| crystal | system | functional | IAO charge on Au [e] | average net charge per NO3 ligand from IAO population analysis [e] | ⟨q_IAO⟩ of the H₂O ligands [e] | most positive H atomic charge (IAO) [e] |
|---|---|---|---|---|---|---|
| [Au(NO3)2(H2O)2]+ in aqueous media | square planar, singlet, ligand bound by 2 O; ligand, in any protonation state: nitrate | ωB97M-V/SMD//B3LYP-D4 with no outer waters | 1.55 | -0.55 | 0.28 | 0.474 |